Computed values

Q: What does vdW-DF3-opt2 give for Y2ThC2 (space group #164)?
A: The mass density is 6.71 g/cc.

Q: What does r2SCAN+U give for Gd2Ni2O5 (space group #123)?
A: The mass density is 8.18 g/cc and the decomposition energy ΔEd (compound minus competing phases) is 276 meV atom⁻¹.

Task: estimate the r²SCAN result for zinc-blende tin carbide.
Answer: mass density 6.75 g/cc and cohesive energy Ec 4.68 eV/atom

Experiment gives KSCN (Pbcm) a density of 1.886 g/cm³ (printed as relative density).
Q: What does r²SCAN give for KSCN (space group Pbcm)?
A: The mass density is 1.92 g/cc, the decomposition energy ΔEd (compound minus competing phases) is 34 meV atom⁻¹ and the cohesive energy Ec is 4.58 eV/atom.

Q: What does r2SCANh give for Cd7SnSi8As4P12 (space group #1)?
A: The mass density is 4.25 g/cc and the decomposition energy ΔEd (compound minus competing phases) is 59 meV atom⁻¹.

Q: What does r2SCAN+rVV10 give for Sc3MgIn (space group I4mm)?
A: The mass density is 3.96 g/cc, the decomposition energy ΔEd (compound minus competing phases) is 56 meV atom⁻¹, the cohesive energy Ec is 3.68 eV/atom and the total DOS at the Fermi energy is 0.63 per eV per atom.

Q: What does r²SCAN give for Zn2VN3 (space group Cmc21)?
A: The mass density is 5.40 g/cc, the decomposition energy ΔEd (compound minus competing phases) is -125 meV atom⁻¹ and the cohesive energy Ec is 4.26 eV/atom.

Task: estimate the r²SCAN result for Mg3Nb2O8 (space group #12).
Answer: mass density 4.19 g/cc, decomposition energy ΔEd (compound minus competing phases) 47 meV atom⁻¹ and cohesive energy Ec 6.08 eV/atom

Task: estimate the r²SCAN result for Dy2FeCo2 (space group #71).
Answer: mass density 9.33 g/cc, decomposition energy ΔEd (compound minus competing phases) 33 meV atom⁻¹ and total DOS at the Fermi energy 0.64 per eV per atom

Q: What does r²SCAN give for Li3GdP2 (space group #164)?
A: The mass density is 4.05 g/cc, the decomposition energy ΔEd (compound minus competing phases) is -8 meV atom⁻¹ and the cohesive energy Ec is 3.72 eV/atom.

Task: estimate the r2SCAN+U result for K4Fe4(PO4)5 (space group #9).
Answer: mass density 3.14 g/cc and decomposition energy ΔEd (compound minus competing phases) 0 meV atom⁻¹

Measurements on VP2 (C2/m) find a density of 4.557 g/cm³ (X-ray).
Q: What does r²SCAN give for vanadium diphosphide (space group #12)?
A: The mass density is 4.58 g/cc, the decomposition energy ΔEd (compound minus competing phases) is 0 meV atom⁻¹, the cohesive energy Ec is 4.47 eV/atom and the total DOS at the Fermi energy is 0.11 per eV per atom.